Simulation summary

formula & system & theory & remark & lower limit of log10 r_uptake(W(110)) − log10 r_uptake(Si₃N₄) at 350 °C & upper limit of log10 of the uptake rate on W(110) over that on Si₃N₄ at 350 °C \\
\hline
bare W(110) versus amorphous Si3N4 with 4.3 NH2 and 4.3 NH per nm² & initial uptake of bis(cyclopentadienyl)dimethylhafnium after the inhibitor 3-hexyne (100 Pa; a layer with a one-molecule gap in each cell wherever it stays), precursor at 10 Pa & transition-state theory on rev-vdW-DF2//r2SCAN+rVV10 (no better than guessing on published processes) & this method missed its lab check on sticking probabilities; first steps on ideal surfaces, not a film's selectivity; one patch of a glass that a learned potential made; the limits are for a further step that takes 1 s or no time; the slab has a lower form; this approach missed its lab check on selectivity; uptake on W(110) is rough & -17.3 & -15.2 \\